DFT results

* defect chalcopyrite In<sub>2</sub>HgTe<sub>4</sub> (I-4): SevenNet-0+D3(BJ) (machine-learned potential) heat of formation -0.26 eV per atom
* SnBeLi<sub>2</sub>Se<sub>4</sub> (I-4): HSE06 lattice parameter a 5.843 Å, c-axis lattice parameter 10.74 Å, density 4.144 g/cm³, mean NN distance 2.356 Å, minimum distance from Sn to its nearest neighbors 2.539 Å, longest center-to-vertex distance in the Sn coordination polyhedron 2.539 Å
* ordered GeS<sub>0.75</sub>Te<sub>0.25</sub> (C2/m): PBEsol average volume per atom 20.6 Å^3/atom
* VSr<sub>2</sub>GeO<sub>6</sub> (Fm-3m), +0.75% [001]/[110] shear strain: r²SCAN (remark: doubtful) minimum distance from O to its nearest neighbors 1.880 Å, longest center-to-vertex distance in the O coordination polyhedron 1.954 Å
* Pt<sub>2</sub>La<sub>2</sub>O<sub>7</sub> (Fd-3m): PBEsol calculated direct band gap 1.280 eV
* Ge<sub>2</sub>S<sub>3</sub>H<sub>2</sub> (R-3), at 3 GPa: rev-vdW-DF2 calculated direct band gap 1.848 eV
* ilmenite-type ZnSiO3 (R-3), +2% biaxial strain in the (10-10) plane, other dimensions held: r²SCAN electron band mass 0.34 mₑ
* AuSb (P2<sub>1</sub>/m): LDA electronic DOS in a window of about ±0.2 eV centered on the Fermi energy 0.418 states/eV per atom, average v<sub>F</sub> 10.53 10⁵ m/s
* ordered AlAs<sub>0.8</sub>P<sub>0.2</sub> (I-4): HSE06 Debye temperature from elastic constants 427.9 K
* Ta4SnC2As (P-6m2): HSE12s average volume per atom 14.8 Å^3/atom
* CuSrOF (P4/nmm): r²SCAN+D3(BJ) average volume per atom 13.3 Å^3/atom
* Cd2GeSe4 (Ama2): PBEsol (remark: doubtful: it relaxed to a cell whose proportions differ from the given one's by over 8%) average volume per atom 26.9 Å^3/atom
* B<sub>2</sub>Al<sub>5</sub>As<sub>4</sub>Bi<sub>3</sub> (R3m): PBEsol electronic DOS in a window of about ±0.4 eV centered on the Fermi energy 0.154 states/eV per atom
* HgZnCd<sub>4</sub>Se<sub>5</sub>Te (Cm), uniaxial strain ε = +3% along [001]: HSE06 lattice parameter a 15.95 Å, lattice constant b 4.302 Å, c-axis lattice parameter 10.67 Å, density 5.850 g/cm³, mean NN distance 2.627 Å, minimum distance from Hg to its nearest neighbors 2.670 Å
* AlLiO<sub>2</sub> (I-42d), atomic ordering with I-4 symmetry: SOGGA11-X relative energy E<sub>rel</sub> (reference: I-42d ordering) 0.000 meV per atom
* SnIn<sub>2</sub>Cu<sub>6</sub>Sb (P-6m2): r²SCAN average volume per atom 17.1 Å^3/atom